First-principles data

We ran LAK on r2SCAN geometries on an O atom (bonded to 1 In, 2 Ga and 1 Zn at 1.84 to 2.25 Å) in amorphous-phase InGaZnO4 (defect-free, quenched sample 1) (remark: such values missed their lab check; a learned potential made the glass) and found that its C_Q (e²qQ/h) of ¹⁷O is -3.20 MHz.